First-principles data

According to B3LYP-D4/C-PCM with no outer waters, aqueous [Hf(C5H7O2)2(OH)2(H2O)] (pentagonal bipyramidal, singlet, ligand bound by 4 carbonyl O; ligand, in any protonation state: acetylacetonate) has a shortest bond length from Hf to the ligand's carbonyl O of 2.153 Å, a longest bond length from Hf to the ligand's carbonyl O of 2.230 Å, a minimum hafnium–oxygen bond length to an OH ligand of 2.023 Å, a Hf–OH bond length (max) of 2.064 Å and a Hf–OH2 bond length of 2.347 Å.